When a sulfur dopant on a phosphorus site (S_P) (site 1 of 2) in hexagonal Sc4P3Te [P63/mmc] (1 in 18) is calculated with r2SCAN+SOC, the density of states N(E) averaged over approximately E_F ± 0.4 eV is 0.299 states/eV per atom. We ran PBEsol on Ta4InC2P [P-6m2] and found that its density of states N(E) averaged over approximately E_F ± 0.4 eV is 0.364 states/eV per atom.